Computed values

Compound & Space group & Case & Method & Remark & Migration barrier within the (001) plane [eV] & Upper bound on the barrier to 3D long-range migration, E$_m$ [eV] & Energy of the highest solute–vacancy exchange transition state above the lowest-energy solute–vacancy pair [eV] \\
\hline
NbN & P-6m2 & Au migration by the vacancy mechanism, on N's site, paired with a vacancy of N & PBEsol on r2SCAN geometries & not checked against measurements; activation energies built on it missed their lab check & 3.27 & 4.24 & 1.53 \\